DFT results

crystal; case; method; remark; result
Cl adsorbed on clean Pd(111), coverage 1.3 nm⁻²; reaction Cl(g) → Cl(surface), periodic surface cell, 0.79 nm² in area; r²SCAN+rVV10; "this method missed its lab check; its electronic state is in doubt; r2SCAN+rVV10's magnetism here may be an artefact"; average reaction energy from zero to this coverage -3.43 eV
Cl adsorbed on clean Ru(10-10), coverage 2.2 nm⁻²; reaction Cl(g) → Cl(surface), periodic surface cell, 0.92 nm² in area; RPBE//r²SCAN+rVV10; "r2SCAN+rVV10 missed its lab check; its electronic state is in doubt; r2SCAN+rVV10's magnetism here may be an artefact"; average reaction energy from zero to this coverage -3.51 eV
initially bare α-Al2O3(1-102), after replacing 1.6 O per nm² by S; reaction O(surface) + 1/2 S2(g) → S(surface) + 1/2 O2(g), 1.22 nm² cell; RPBE//r²SCAN+rVV10; not checked against measurements; average reaction energy from zero to this coverage 2.22 eV
H-saturated Si(111) (one H bonded to each top Si atom) after 1.7 HCl per nm² have been adsorbed; reaction HCl(g) → HCl(surface, split or whole), periodic surface cell, 1.15 nm² in area; r²SCAN+rVV10; "this method missed its lab check on metals; a rebuilt layer, which a real surface needn't reach"; "average reaction energy from zero to this coverage -0.49 eV; mean reaction energy between 0.9 nm⁻² and this coverage -0.68 eV"
S adsorbed on clean W(110), coverage 1.2 nm⁻²; reaction 1/2 S2(g) → S(surface), periodic surface cell, 0.85 nm² in area; RPBE//r²SCAN+rVV10; r2SCAN+rVV10 missed its lab check; average reaction energy from zero to this coverage -3.34 eV
initially bare Mo(211), after adsorbing 6.2 S per nm²; reaction S(g) → S(surface), 0.97 nm² cell; r²SCAN+rVV10; "this method missed its lab check; r2SCAN+rVV10's magnetism here may be an artefact"; average reaction energy from zero to this coverage -6.13 eV
initially clean β-Si3N4(10-10) with 13.6 H/nm² adsorbed; reaction H(g) → H(surface), periodic surface cell, 1.32 nm² in area; r²SCAN+rVV10; "not checked against measurements; a rebuilt layer, which a real surface needn't reach"; average reaction energy from zero to this coverage -3.28 eV
4H-SiC(000-1) terminated by one H per top-layer C atom, after adsorption of 24.4 O nm⁻²; reaction H2O(g) → O(surface) + H2(g), periodic surface cell, 0.98 nm² in area; r²SCAN+rVV10; "this method missed its lab check on metals; a rebuilt layer, which a real surface needn't reach; on the hexagonally stacked one of this polytype's two terraces"; average reaction energy from zero to this coverage -0.66 eV